Q: What does r2SCAN+rVV10 give for CsK$_{2}$Sb$_{2}$Br$_{9}$ (P$\bar{3}$m1, no. 164)?
A: The average volume per atom is 36 Å3/atom.

Q: What does r2SCAN+rVV10 give for BaDyCuTe$_{3}$ (Cmcm, no. 63)?
A: The average volume per atom is 31 Å3/atom.